Crystal  Symmetry  Case  Method  Result
NaTbSe2  R-3m  at 600 K  r2SCAN+rVV10  size of cubic forces relative to harmonic forces in per cent for classical thermal motion 29; percentage contribution of four-phonon processes to the scattering of heat-carrying phonons 19; percentage of κ_lat carried by phonon coherences 9
cubic Cs₄HF₃  Pm-3m  -  r2SCAN+rVV10  average on-site harmonic force constant for cesium 33 N/m; average on-site harmonic force constant for hydrogen 26 N/m; average on-site harmonic force constant for fluorine 27 N/m
tetragonal GaNi₂Sc₃  P4/mmm  -  DFT (r2SCAN)  electrical resistivity along the a axis at room temperature 19 uOhm cm; c-axis resistivity at room temperature 40 uOhm cm
hexagonal MoWSe₄  P-6m2  at 300 K  r2SCAN+rVV10  median heat-carrier MFP 140 nm; median phonon group velocity (heat-carrying modes) 2.7 km/s; κ-weighted median phonon relaxation time 44 ps